{"formula": "polar orthorhombic HfO₂ (space group Pca2_1) with 3.12% of the cations replaced by Y and 3.12% by Nb", "case": "unstressed, disorder represented by a single Hf₃₀YNbO₆₄ quasirandom cell", "xc": "r²SCAN", "remark": "not checked against measurements", "Hill average of the bulk modulus, K_H [GPa]": 215, "Hill shear modulus, G_H [GPa]": 115}
{"formula": "polar orthorhombic HfO₂ (space group Pca2_1) with 3.12% of the cations replaced by Lu and 3.12% by Ta", "case": "unstressed, disorder represented by a single Hf₃₀LuTaO₆₄ quasirandom cell", "xc": "HSE", "remark": "not checked against measurements", "Hill average of the bulk modulus, K_H [GPa]": 217, "Hill shear modulus, G_H [GPa]": 117}
{"formula": "La–Ce co-doped polar o-phase HfO₂ (Pca2_1) with La on 6.25% and Ce on 3.12% of cation sites, compensated by vacancies on 1.56% of O sites", "case": "unstressed, disorder represented by a single Hf₂₉La₂CeO₆₃ quasirandom cell", "xc": "HSE", "remark": "not checked against measurements", "Hill average of the bulk modulus, K_H [GPa]": 199, "Hill shear modulus, G_H [GPa]": 101}
{"formula": "tetragonal (P42/nmc) ZrO2 with Y on 12.5% of the cation sites and Mo on 6.25% of the cation sites", "case": "stress-free, one quasi-random Zr26Y4Mo2O64 cell", "xc": "r2SCAN+rVV10", "remark": "not checked against measurements; the tetragonal cell is distorted, and is tetragonal only on average", "Hill average of the bulk modulus, K_H [GPa]": 178, "Hill shear modulus, G_H [GPa]": 64}
{"formula": "polar orthorhombic ZrO₂ (space group 29) with cation-site Be at 3.12% and compensating O vacancies on 1.56% of the O sublattice", "case": "unstressed, disorder represented by a single Zr₃₁BeO₆₃ quasirandom cell", "xc": "GGA-PBEsol", "remark": "not checked against measurements; uncertain, as one strain is very soft", "Hill average of the bulk modulus, K_H [GPa]": 186, "Hill shear modulus, G_H [GPa]": 84}
{"formula": "polar orthorhombic ZrO₂ (space group Pca2_1) with 6.25% of the cations replaced by La and 3.12% by Mo", "case": "unstressed, disorder represented by a single Zr₂₉La₂MoO₆₄ quasirandom cell", "xc": "r2SCAN+rVV10", "remark": "not checked against measurements", "Hill average of the bulk modulus, K_H [GPa]": 177, "Hill shear modulus, G_H [GPa]": 95}
{"formula": "polar orthorhombic (Pca21) ZrO2 with Sc on 6.25% of the cation sites and Ta on 6.25% of the cation sites", "case": "stress-free, one quasi-random Zr28Sc2Ta2O64 cell", "xc": "GGA-PBEsol", "remark": "not checked against measurements", "Hill average of the bulk modulus, K_H [GPa]": 204, "Hill shear modulus, G_H [GPa]": 103}
{"formula": "tellurium-doped HfO₂, monoclinic P21/c polymorph, 3.12% cation-site doping", "case": "unstressed, disorder represented by a single Hf₃₁TeO₆₄ quasirandom cell", "xc": "r2SCAN+rVV10", "remark": "not checked against measurements", "Hill average of the bulk modulus, K_H [GPa]": 196, "Hill shear modulus, G_H [GPa]": 101}